formula; space group; theory; formation energy [eV/atom]
TaWMo2Ge4Si4; Imm2, #44; DFT (r2SCAN); -0.19